{"compound": "Hf₂Cr₃Mn", "space_group": "R3̄m", "system": "+3.6% strain along the [112̄0] axis, no transverse cell relaxation", "method": "PET-OMat-S (machine-learned potential)", "remark": "without LO-TO splitting", "highest-frequency Γ mode without LO–TO splitting [1/cm]": 317}